Calculated properties

formula & space group & method & result \\
\hline
WInO4 & P-3m1 & hybrid DFT (HSE06) & volume 19 Å³ per atom \\
Au5Cu4Bi & P3m1 & vdW-DF-C09 & density of states within about 0.2 eV of the Fermi level 0.330 states/eV per atom \\